According to r²SCAN+rVV10, SrNi2As2 (space group I4/mmm) has a D_calc of 6.60 g/cc, an E_compound − E_competing phases of -8 meV atom⁻¹, a cohesion energy of 4.32 eV/atom and a density of states at the Fermi level of 0.63 per eV per atom.